DFT results

formula  symmetry  system  method  remark  ΔE_sub [eV]
monoclinic Ge8SiSn5  #8  Bi_Sn defect (site 2 of 5), 1 in every 15 substituted  DFT (PBEsol)  doubtful  0.85
trigonal potassium hexafluorotechnetate(IV)  #147  Na_K defect, 1 in every 6 substituted  OFR2  doubtful: it includes the strain energy of another functional's geometry  0.73
orthorhombic AgAlSe4Sn  #74  P_Se defect (next to 1 Ag, 2 Al and 1 Sn), 1 in every 16 substituted  SCAN  doubtful: it includes the strain energy of another functional's geometry  1.69
monoclinic Ge2InKO6  #15  Cl_O defect (site 2 of 3), 1 in every 24 substituted  HSE06 hybrid DFT  doubtful: it includes the strain energy of another functional's geometry  3.60
orthorhombic B4Ir5La2  #69  Ru_Ir defect (site 2 of 3), 1 in every 15 substituted  MACE-MPA-0 (machine-learned potential)  -  0.09
tetragonal LaMgSn2  #121  Y_La defect (12-fold site), 1 in every 8 substituted  r²SCAN+SOC  doubtful: it includes the strain energy of another functional's geometry  0.25
cubic Al16Rh7Ti6  #225  Cd_Al defect (9-fold site), 1 in every 16 substituted  HSE06 hybrid DFT  -  2.31
Cd2HgZnS4  Pm  In substituting for Hg, 1 in 4  DFT-LDA  doubtful: it includes the strain energy of another functional's geometry  -0.12
tetragonal CaSi3  #139  As_Si defect (site 2 of 2), 1 in every 48 substituted  DFT-LDA  doubtful: it includes the strain energy of another functional's geometry  -0.36
monoclinic AsPd2PtSr  #12  Ba_Sr defect, 1 in every 6 substituted  OFR2  doubtful: it includes the strain energy of another functional's geometry  0.17
orthorhombic CoCuS4Sn  #74  Sb_Co defect, 1 in every 4 substituted  r²SCAN+rVV10  doubtful: it includes the strain energy of another functional's geometry  1.37
orthorhombic mercury oxide  -  Cd_Hg defect, 1 in every 16 substituted  r²SCAN+rVV10+SOC  -  -1.27
tetragonal cadmium indate  #141  Mo_Cd defect, 1 in every 4 substituted  DFT (PBEsol)  -  2.02
cubic STeW  #216  Cl_S defect, 1 in every 16 substituted  vdW-DF2  doubtful: it includes the strain energy of another functional's geometry  0.58
cubic Al4CaMg  #216  Sr_Ca defect, 1 in every 8 substituted  HSE06 hybrid DFT  doubtful: it includes the strain energy of another functional's geometry  0.34
monoclinic Al2Ga2NP3  #6  As_N defect (next to 2 Al and 2 Ga), 1 in every 4 substituted  MACE-MPA-0+D3(BJ) (machine-learned potential)  -  0.35
monoclinic Ba2BiLuO6  #12  Ge_Bi defect, 1 in every 4 substituted  PBEsol+D3  doubtful: it includes the strain energy of another functional's geometry  -0.95
triclinic Cd3Ga2HfO8  #1  Al_Cd defect (site 3 of 3), 1 in every 6 substituted  r2SCAN meta-GGA  doubtful: two programs disagree under PBEsol  -4.22
monoclinic Bi2O10Se3  #15  As_Se defect (3-fold site), 1 in every 6 substituted  r²SCAN+D3(BJ)-ATM  -  -0.23
stannite Cu2HgSnTe4  -  B substituting for Cu, 1 in 8  r2SCAN meta-GGA  -  3.05
orthorhombic BPSe4  #16  S_Se defect (site 1 of 2), 1 in every 32 substituted  r²SCAN+D3(BJ)  doubtful: the cell isn't fully relaxed  -0.46
Fe3Ir  Fm-3m  Mn substituting for Fe (next to 8 Fe), 1 in 24  r2SCAN meta-GGA  -  0.29
Fe6CoNi5  P4/mmm  Pt substituting for Co, 1 in 4  r2SCAN meta-GGA  -  -0.55
BaIrO3  C2/c  La substituting for Ba (10-fold site), 1 in 6  r2SCAN meta-GGA  doubtful  -1.83
tetragonal AuF4Sr  #140  O_F defect, 1 in every 16 substituted  SevenNet-l3i5 (machine-learned potential)  -  2.20
CaMgP  I4/mmm  Zn substituting for Mg, 1 in 10  MACE-MPA-0 (machine-learned potential)  -  0.20
La2Pd4AuSb3  C222  Pt substituting for Pd (site 2 of 3), 1 in 12  PET-OMAD-S (machine-learned potential)  doubtful: it relaxed to a cell whose proportions differ from the given one's by over 8%  0.13
Ruddlesden-Popper K3Zn2F7  -  Rb substituting for K (12-fold site), 1 in 6  PET-OMAD-S (machine-learned potential)  -  0.09
In4As3Sb  Pmm2  Sn substituting for As (site 2 of 2), 1 in 12  HSE06 hybrid DFT  -  1.67
hexagonal AlHfNi  #189  Fe_Ni defect (6-fold site), 1 in every 9 substituted  WC  doubtful: it includes the strain energy of another functional's geometry  0.98
rhombohedral CuF6Pt  #148  vanadium-on-Pt substitution, 1 in every 4 substituted  r2SCAN meta-GGA  -  -8.38
rock-salt lead(II) selenide  -  Ta_Pb defect, 1 in every 16 substituted  r²SCAN+rVV10  doubtful: it includes the strain energy of another functional's geometry  2.60